Formula; Symmetry; Case; Theory; Seebeck coefficient at 600 K (doping 1e+18 per cm³) [μV/K]; Seebeck coefficient at 600 K (doping 1e+19 per cm³) [μV/K]; Seebeck coefficient at 600 K (doping 1e+20 per cm³) [μV/K]; Seebeck coefficient at 600 K (doping 1e+21 per cm³) [μV/K]
Mg₂N₃Ta; C2/m; holes; r2SCAN+SOC; 654; 458; 276; 133